First-principles data

Within revPBE, the Al_Sn defect in Cd₆SnSb in #123 (1 out of 4) (remark: doubtful) is found to have a density of states within about 0.4 eV of the Fermi energy of 0.335 states/eV per atom.
Within TPSS, Mo₃ReS₈ in #25 is found to have a density of states within about 0.4 eV of the Fermi energy of 0.274 states/eV per atom.
The Pb_Sb defect in Nb₃Sb in #131 (25% Pb-doped, under -2.4% (001) epitaxial strain) was studied in DFT-LDA (remark: doubtful), where its density of states within about 0.4 eV of the Fermi energy equals 0.654 states/eV per atom.
Within GGA-PBE, the Mn_Fe defect in PdFe in #166 (25% Mn doping) is found to have a density of states within about 0.4 eV of the Fermi energy of 0.994 states/eV per atom, an electron spin polarization in an energy window around EF of -63.79 %, a M_tot per cell of 13.6 Bohr magnetons and a max. atomic spin moment ms of 3.630 Bohr magnetons.
A neutral S vacancy (next to 3 Nb) in NbWS2Se2 in P3m1 (24-atom cell) was studied in GFN1-xTB (tight binding), where its density of states within about 0.4 eV of the Fermi energy equals 0.439 states/eV per atom.
Within r2SCAN meta-GGA, HfTiW₄ in #216 is found to have a density of states within about 0.4 eV of the Fermi energy of 0.423 states/eV per atom.
Within GGA-PBEsol, Ga₃AlIn₂Sb₆ in #8 (remark: doubtful: the cells may differ in a second way, such as a distortion that only some of them made, so their differences needn't come from the stated change) is found to have a density of states within about 0.4 eV of the Fermi energy of 0.410 states/eV per atom.
Within RPBE, InTe in Fm-3m is found to have a density of states within about 0.4 eV of the Fermi energy of 0.455 states/eV per atom.
Within rev-vdW-DF2, TaSnSe₄ in #164 is found to have a density of states within about 0.4 eV of the Fermi energy of 0.324 states/eV per atom.
The V_In⁰ defect (next to 1 As and 3 Sb) in In₄BAs₂Sb₃ in #8 (30 atoms per supercell) was studied in GGA-PBEsol, where its density of states within about 0.4 eV of the Fermi energy equals 0.234 states/eV per atom.
Ti3C2Ge in P63/mmc was studied in GGA-PBE, where its density of states within about 0.4 eV of the Fermi energy equals 0.315 states/eV per atom.
The Co_Ni⁰ defect in CoNiCu in #156 (27 atoms per supercell) was studied in r2SCAN meta-GGA, where its density of states within about 0.4 eV of the Fermi energy equals 0.835 states/eV per atom, its electron spin polarization in an energy window around EF equals -65.56 %, its M_tot per cell equals 23.54 Bohr magnetons and its max. atomic spin moment ms equals 1.981 Bohr magnetons.
Within GGA-PBEsol, the Bᵢ⁰ defect in rutile-type rhodium dioxide (24 atoms per supercell) (remark: doubtful: the average over energy may be far from the value at the Fermi level itself, and can even change the other way) is found to have a density of states within about 0.4 eV of the Fermi energy of 0.481 states/eV per atom.
Within revPBE, CsCl-type CaCd is found to have a density of states within about 0.4 eV of the Fermi energy of 0.704 states/eV per atom.
Within DFT-LDA, Ni substituting for Cu in Cu2TlTe2 in I4/mmm (1 in 10) is found to have a density of states within about 0.4 eV of the Fermi energy of 0.414 states/eV per atom.
The Zn_In defect in Hf₄InAlC₂ in #187 (1 out of 4) was studied in GGA-PBE, where its density of states within about 0.4 eV of the Fermi energy equals 0.343 states/eV per atom.
Within DFT-LDA, the Ga_Sn defect in TiSnSe₄ in #10 (1 out of 4) is found to have a density of states within about 0.4 eV of the Fermi energy of 0.374 states/eV per atom.
Within DFT-LDA, Sn3SiGe4 in P-43m is found to have a density of states within about 0.4 eV of the Fermi energy of 0.074 states/eV per atom.
The Hᵢ⁰ defect in Sn₃Ge₈C in #6 (24 atoms per supercell) was studied in DFT-LDA, where its density of states within about 0.4 eV of the Fermi energy equals 0.180 states/eV per atom.
Within GGA-PBEsol, the Zr_Lu defect in LuIn₃ in #221 (1 out of 8) is found to have a density of states within about 0.4 eV of the Fermi energy of 0.375 states/eV per atom.
Within GGA-PBE, the Vac_O⁰ defect (next to 2 Ti and 1 V) in TiVO₄ in #65 (24 atoms per supercell) is found to have a density of states within about 0.4 eV of the Fermi energy of 0.476 states/eV per atom, an electron spin polarization in an energy window around EF of 86.61 %, a M_tot per cell of 5.998 Bohr magnetons and a max. atomic spin moment ms of 1.435 Bohr magnetons.
Within r2SCAN meta-GGA, the Al_Ga defect in A15 Nb₃Ga (25% Al doping) is found to have a density of states within about 0.4 eV of the Fermi energy of 1.200 states/eV per atom.
Within rev-vdW-DF2, As₄SeS in #156 is found to have a density of states within about 0.4 eV of the Fermi energy of 0.379 states/eV per atom.
Within GGA-PBEsol, a neutral P vacancy in NiAsP in Pca21 (24-atom cell) is found to have a density of states within about 0.4 eV of the Fermi energy of 0.287 states/eV per atom.
Within r2SCAN meta-GGA, the Mg_Ga defect (site 1 of 6) in Ga₆N₃P₂As in #156 (5.56% Mg doping) is found to have a density of states within about 0.4 eV of the Fermi energy of 0.089 states/eV per atom.
The Asᵢ⁰ defect in rock-salt scandium arsenide (32 atoms per supercell) was studied in DFT-LDA, where its density of states within about 0.4 eV of the Fermi energy equals 0.299 states/eV per atom.
TiCoSi in P-62m was studied in LAK, where its density of states within about 0.4 eV of the Fermi energy equals 0.597 states/eV per atom.
B1 zirconium mononitride was studied in GGA-PBEsol, where its density of states within about 0.4 eV of the Fermi energy equals 0.313 states/eV per atom.
Within r2SCAN meta-GGA, Hf₃W₃C₂N₄ in #150 is found to have a density of states within about 0.4 eV of the Fermi energy of 0.326 states/eV per atom and a mixing energy relative to HfWN₂ and HfWC₂ in the P-6m2 structure of -73.09 meV/atom.
Within GGA-PBEsol, the Zn_Al defect (next to 8 Al and 4 W) in NbWAl₆ in #123 (8.33% Zn doping) is found to have a density of states within about 0.4 eV of the Fermi energy of 0.329 states/eV per atom.
Cu2Al3 in P-3m1 was studied in r2SCAN meta-GGA, where its density of states within about 0.4 eV of the Fermi energy equals 0.248 states/eV per atom.
Within r2SCAN meta-GGA, Ba₄Mg₂In₂Si₃Ge in #42 is found to have a density of states within about 0.4 eV of the Fermi energy of 0.422 states/eV per atom and a mixing energy relative to Ba₂MgInGe₂ and Ba₂MgInSi₂ in the Pmm2 structure of 1.386 meV/atom.